Calculated properties

Compound & Symmetry & System & Method & Remark & Result \\
\hline
Rb$_{2}$SnHg$_{2}$Te$_{4}$ & C2/m, No. 12 & - & DFT (PBEsol) & doubtful: the gap is so narrow that the bands may be inverted & electron band mass 0.21 mₑ \\
RbKN$_{2}$F & C2/m, No. 12 & - & AM05 & doubtful: it includes the strain energy of another functional's geometry & K$_{2}$N$_{2}$F–Rb$_{2}$N$_{2}$F mixing energy (C2/m endmembers as reference) 4.426 meV/atom \\
CdZn2HgSeTe3 & Cm & -1% biaxial strain in the (001) plane & DFT (PBEsol) & without LO-TO splitting & ω$_{max}$(Γ) 189 1/cm \\
CaLuZn & I4mm, No. 107 & - & SevenNet-l3i5 (machine-learned potential) & - & softest optical mode frequency at q = 0 (negative if unstable) 88.40 1/cm \\